BaAuSi (No. 187) was studied in r²SCAN, where its formation energy equals -0.66 eV atom⁻¹.

Within linear response in PBEsol, RhPb2 (No. 140) is found to have an EPC constant λ of 0.52.

Th2TeSe (No. 123) was studied in r²SCAN, where its formation energy equals -1.38 eV atom⁻¹.

ThScIn2Sn4 (No. 123) was studied in r²SCAN+rVV10, where its formation energy equals -0.41 eV atom⁻¹.

K2Sn(BO3)2 (R-3m) was studied in r²SCAN+rVV10, where its density equals 3.87 g/cm3, its energy relative to the most stable decomposition products equals -1 meV atom⁻¹ and its E_coh equals 5.53 eV atom⁻¹.

Within HSE06, scheelite-type LiYW2O8 (No. 82) is found to have a calculated Eg^dir of 5.42 eV.

Within PBEsol, at 300 K with vibrations, BaHfN2 (No. 129) is found to have a V(300 K) from PBEsol including phonons of 17.67 Å3/atom.

Within r²SCAN, NaLiAs2 (No. 14) is found to have a calculated Eg^dir of 1.31 eV.